Calculated properties

GGA-PBEsol gives Cd3HgTe4 [Pmm2, no. 25] a total energy with respect to the I-42m-ordered phase of -0.385 meV/atom. BEEF-vdW gives AgFe2GaTe4 [Aem2, no. 39] (remark: not the ground state; doubtful: it includes the strain energy of another functional's geometry) a total energy with respect to the I-42m-ordered phase of 7.245 meV/atom. HSE06 hybrid DFT gives MgLi2SiS4 [Ama2, no. 40] (remark: doubtful: it includes the strain energy of another functional's geometry) a total energy with respect to the I-42m-ordered phase of 202.6 meV/atom. HSE06 hybrid DFT gives Hg2SeTe [C2, no. 5] (remark: doubtful: it includes the strain energy of another functional's geometry) a total energy with respect to the I-42m-ordered phase of 1.151 meV/atom. r2SCAN meta-GGA predicts that MgCdHg2Se4 [Pmm2, no. 25] has a total energy with respect to the I-42m-ordered phase of -0.254 meV/atom. MS-B86bl gives Rb2CdPbTe4 [P4/nbm, no. 125] (remark: doubtful: it includes the strain energy of another functional's geometry) a total energy with respect to the I-42m-ordered phase of 4.812 meV/atom. PET-OMat-S (machine-learned potential) predicts that NaHg2GaS4 [C2, no. 5] has a total energy with respect to the I-42m-ordered phase of 20.83 meV/atom. PET-OMAD-S (machine-learned potential) predicts that BeCu2SiS4 [I-4, no. 82] has a total energy with respect to the I-42m-ordered phase of -28.59 meV/atom. HSE06 hybrid DFT predicts that Cd4AsSe2I [Aem2] has a total energy with respect to the I-42m-ordered phase of 3.267 meV/atom. optB88-vdW+U gives Cu2InGaTe4 [Pmm2] (remark: doubtful: it includes the strain energy of another functional's geometry) a total energy with respect to the I-42m-ordered phase of 2.585 meV/atom. GGA-PBEsol gives Ag2CdSnSe4 [Aem2, no. 39] a total energy with respect to the I-42m-ordered phase of 59.54 meV/atom. MN15 predicts that CdHg2ZnS4 [P1] (remark: doubtful: it includes the strain energy of another functional's geometry) has a total energy with respect to the I-42m-ordered phase of 6.213 meV/atom.